{"compound": "Li2PtO2", "space_group": "Immm", "method": "AMSET without the carriers' screening of phonons (r2SCAN's bands fitted to HSE06's, with spin-orbit coupling)", "AMSET hole drift mobility at T = 600 K [cm2/V·s]": 3, "p-type PF_max (AMSET, 600 K) [μW/(cm K²)]": 7.3, "thermoelectric power from AMSET for 10¹⁹ holes/cm³ at 600 K [μV/K]": 526, "peak p-type ZT at 600 K with an assumed lattice thermal conductivity": 0.36, "AMSET hole mobility along the second-best axis at 600 K [cm2/V·s]": 2, "Fröhlich scattering rate for holes in the pristine material at 600 K [per ps]": 336.6}
{"compound": "β-NaFeO2-type magnesium silicon nitride", "method": "AMSET without the carriers' screening of phonons (r2SCAN's bands fitted to HSE06's, with spin-orbit coupling)", "AMSET hole drift mobility at T = 600 K [cm2/V·s]": 6, "p-type PF_max (AMSET, 600 K) [μW/(cm K²)]": 6.3, "thermoelectric power from AMSET for 10¹⁹ holes/cm³ at 600 K [μV/K]": 484, "peak p-type ZT at 600 K with an assumed lattice thermal conductivity": 0.33, "AMSET hole mobility along the second-best axis at 600 K [cm2/V·s]": 4, "Fröhlich scattering rate for holes in the pristine material at 600 K [per ps]": 146.1}
{"compound": "RbK2Ag3P2", "space_group": "R-3m", "method": "AMSET without the carriers' screening of phonons (r2SCAN's bands fitted to HSE06's, with spin-orbit coupling)", "AMSET hole drift mobility at T = 600 K [cm2/V·s]": 7, "p-type PF_max (AMSET, 600 K) [μW/(cm K²)]": 6.6, "thermoelectric power from AMSET for 10¹⁹ holes/cm³ at 600 K [μV/K]": 430, "peak p-type ZT at 600 K with an assumed lattice thermal conductivity": 0.32, "AMSET hole mobility along the second-best axis at 600 K [cm2/V·s]": 8, "Fröhlich scattering rate for holes in the pristine material at 600 K [per ps]": 272.9}
{"compound": "RhSbTe", "space_group": "P2_13", "method": "AMSET without the carriers' screening of phonons (r2SCAN's bands fitted to HSE06's, with spin-orbit coupling)", "AMSET hole drift mobility at T = 600 K [cm2/V·s]": 196, "p-type PF_max (AMSET, 600 K) [μW/(cm K²)]": 129.4, "thermoelectric power from AMSET for 10¹⁹ holes/cm³ at 600 K [μV/K]": 427, "peak p-type ZT at 600 K with an assumed lattice thermal conductivity": 2.82, "AMSET hole mobility along the second-best axis at 600 K [cm2/V·s]": 196, "Fröhlich scattering rate for holes in the pristine material at 600 K [per ps]": 23.2}
{"compound": "CaBi4O9", "space_group": "P2/c", "method": "AMSET without the carriers' screening of phonons (r2SCAN's bands fitted to HSE06's, with spin-orbit coupling)", "AMSET hole drift mobility at T = 600 K [cm2/V·s]": 1, "p-type PF_max (AMSET, 600 K) [μW/(cm K²)]": 1.9, "thermoelectric power from AMSET for 10¹⁹ holes/cm³ at 600 K [μV/K]": 510, "peak p-type ZT at 600 K with an assumed lattice thermal conductivity": 0.11, "AMSET hole mobility along the second-best axis at 600 K [cm2/V·s]": 1, "Fröhlich scattering rate for holes in the pristine material at 600 K [per ps]": 682.3}
{"compound": "calcium nitride", "space_group": "R-3c", "method": "AMSET without the carriers' screening of phonons (r2SCAN's bands fitted to HSE06's, with spin-orbit coupling)", "AMSET hole drift mobility at T = 600 K [cm2/V·s]": 2, "p-type PF_max (AMSET, 600 K) [μW/(cm K²)]": 7.0, "thermoelectric power from AMSET for 10¹⁹ holes/cm³ at 600 K [μV/K]": 586, "peak p-type ZT at 600 K with an assumed lattice thermal conductivity": 0.38, "AMSET hole mobility along the second-best axis at 600 K [cm2/V·s]": 2, "Fröhlich scattering rate for holes in the pristine material at 600 K [per ps]": 328.9}
{"compound": "RbInTe2", "space_group": "I4/mcm", "method": "AMSET without the carriers' screening of phonons (r2SCAN's bands fitted to HSE06's, with spin-orbit coupling)", "AMSET hole drift mobility at T = 600 K [cm2/V·s]": 6, "p-type PF_max (AMSET, 600 K) [μW/(cm K²)]": 7.6, "thermoelectric power from AMSET for 10¹⁹ holes/cm³ at 600 K [μV/K]": 435, "peak p-type ZT at 600 K with an assumed lattice thermal conductivity": 0.33, "AMSET hole mobility along the second-best axis at 600 K [cm2/V·s]": 6, "Fröhlich scattering rate for holes in the pristine material at 600 K [per ps]": 275.9}
{"compound": "CuCdAlS3", "space_group": "Cm", "method": "AMSET without the carriers' screening of phonons (r2SCAN's bands fitted to HSE06's, with spin-orbit coupling)", "AMSET hole drift mobility at T = 600 K [cm2/V·s]": 8, "p-type PF_max (AMSET, 600 K) [μW/(cm K²)]": 7.7, "thermoelectric power from AMSET for 10¹⁹ holes/cm³ at 600 K [μV/K]": 460, "peak p-type ZT at 600 K with an assumed lattice thermal conductivity": 0.38, "AMSET hole mobility along the second-best axis at 600 K [cm2/V·s]": 3, "Fröhlich scattering rate for holes in the pristine material at 600 K [per ps]": 203.8}